Computed values

[r2SCAN] AgMg₃La₈Si₈ (#83): mean energy of a set of vacancies = 1.88 eV